Calculated properties

When a (0001)-cut slab of Pt2Ga3 (about 10 Å thick) is calculated with DFT-PBEsol, the lattice constant a is 4.254 Å, the mean distance to the nearest neighbour is 2.564 Å and the height between the outermost atoms is 8.778 Å.
When a 2D sheet of Sn2GeSe6 (space group P-31m, No. 162) (2 layers) is calculated with PBE+D3(BJ), the mean distance to the nearest neighbour is 2.621 Å, the height between the outermost atoms is 9.133 Å and the mean spacing of the layers is 6.003 Å.
When the (11-20) surface plane of ordered Ge0.25Si0.75 (space group P3m1, No. 156) (3.9 Å film, hydrogen-capped) is calculated with DFT-PBE, the electron affinity is 2.69 eV.
When the (100) surface plane of AgCu2Sn (space group Pmn21, No. 31) (8.9 Å film) is calculated with revPBE, the density of states within about 0.2 eV of the Fermi level is 0.289 states/eV per atom.